First-principles data

Osmium substituting for vanadium in V2N (space group P-31m, no. 162) was studied in optB86b-vdW on r2SCAN geometries (remark: not checked against measurements), where its solution energy (against bulk Os and bulk V) equals 2.43 eV.
Within r2SCAN+rVV10, one He atom in Ta3N5 with an amorphous structure (min.-energy site, 1 cell, d(center–nearest atom) = 2.53 Å in pristine glass, min. contact d(He···N) = 2.57 Å) (remark: not checked against measurements; a learned potential made the glass) is found to have a solution energy (from the free gas, negative if bound) of 0.26 eV and a zero-point correction to the solution energy of 0.06 eV.
a single Ge impurity in hydrogenated a-SiC with 42% H (in charge state +2, E_F = (E_VBM + E_CBM)/2, averaged over the most favourable site per cell) was studied in r2SCAN+rVV10 on r2SCAN geometries (remark: not checked against measurements; the glass is a bond-switching model; charge or spin leaves the guest in some cells), where its solution energy (against bulk Ge) equals 4.08 eV and its solution energy (against a free Ge atom) equals 0.03 eV.
Within PBEsol on r2SCAN geometries, amorphous Y2Si2O7 with one added Ni atom (in charge state +1, E_F = (E_VBM + E_CBM)/2, averaged over the most favourable site per cell) (remark: not checked against measurements; a learned potential made the glass) is found to have a solution energy (against bulk Ni) of 1.83 eV and a solution energy (against a free Ni atom) of -3.63 eV.
Iridium substituting for boron in TiB2 (space group P6/mmm, no. 191) was studied in optB86b-vdW on r2SCAN geometries (remark: not checked against measurements; may not be converged with the cell's size), where its solution energy (against bulk Ir and bulk B) equals 6.36 eV.
O trapped at a vacancy of Hf in HfB2 (space group P6/mmm) (O next to 1 B, including the vacancy's formation, O taken from H2O with release of H2, removed Hf referred to the pure element) was studied in RPBE on rescaled r2SCAN geometries (remark: not checked against measurements), where its solution energy (without zero-point energy) equals 7.19 eV and its solution energy (with zero-point energy from r2SCAN) equals 7.00 eV.
Within RPBE on r2SCAN geometries, niobium at a substitutional site in Hf (space group P63/mmc, no. 194) (remark: not checked against measurements) is found to have a solution energy (against bulk Nb) of 0.56 eV.
Within optB86b-vdW on r2SCAN geometries, chromium at an interstitial site in W2N (space group I41/amd, no. 141) (remark: not checked against measurements; the host's order may not be its lowest) is found to have a solution energy (against bulk Cr) of 5.09 eV.
Within PBEsol on r2SCAN geometries, amorphous Ti38B25N37 with one added P atom (seeded in the largest open-volume sites and relaxed, site-averaged) (remark: not checked against measurements; a learned potential made the glass) is found to have a solution energy (against bulk P) of 0.31 eV.
Bromine at an interstitial site in WC (space group P-6m2, no. 187) (preferred site, Br chemical potential from Br2(g)) was studied in RPBE on rescaled r2SCAN geometries (remark: not checked against measurements; the small cell strains the interstitial, raising its energy), where its solution energy (without zero-point energy) equals 10.89 eV and its solution energy (with zero-point energy from r2SCAN) equals 10.94 eV.
Palladium substituting for carbon in Ta2C (space group P-3m1, no. 164) (chemical potentials bounded by the elemental phases or spontaneous vacancy formation, competing compounds not considered) was studied in optB86b-vdW on r2SCAN geometries (remark: not checked against measurements), where its solution energy (Ta-rich, Pd from bulk Pd) equals 4.77 eV and its solution energy (C-rich, Pd from bulk Pd) equals 6.76 eV.
Within DFT-r2SCAN, Bi on Al's site in NbAl3 (space group I4/mmm) (the lowest of the inequivalent sites) (remark: not checked against measurements) is found to have a solution energy (against bulk Bi and bulk Al) of 2.51 eV.
amorphous La2Hf2O7 with one added Ru atom (in charge state -1, E_F = (E_VBM + E_CBM)/2, averaged over the most favourable site per cell) was studied in DFT-r2SCAN (remark: not checked against measurements; a learned potential made the glass), where its solution energy (against bulk Ru) equals 4.11 eV and its solution energy (against a free Ru atom) equals -2.17 eV.
Within DFT-r2SCAN, B trapped at a vacancy of C in NbC (space group Fm-3m) (B next to 6 Nb, including the vacancy's formation, B taken from α-rhombohedral B, removed C referred to the pure element) (remark: not checked against measurements; the defect's cell may have distorted, which slightly raises its energy) is found to have a solution energy (without zero-point energy) of 0.18 eV.
Sulfur at an interstitial site in TaN (space group P-6m2, no. 187) (energetically most favorable site, S from gaseous S2 dislodges N and takes its place, 6 Ta and 4 N around S, host N moved off regular sites) was studied in DFT-r2SCAN (remark: not checked against measurements; the small cell strains the interstitial, raising its energy), where its solution energy (without zero-point energy) equals 6.15 eV and its solution energy (with zero-point energy) equals 6.22 eV.
Fluorine at an interstitial site in ZrC (space group Fm-3m, no. 225) (lowest-energy site, F kicks out C and occupies its site, F coordinated by 6 Zr and 1 C, host C displaced off-lattice, F referenced to HF with H2 as by-product) was studied in DFT-r2SCAN (remark: not checked against measurements), where its solution energy (without zero-point energy) equals 1.91 eV and its solution energy (with zero-point energy) equals 1.85 eV.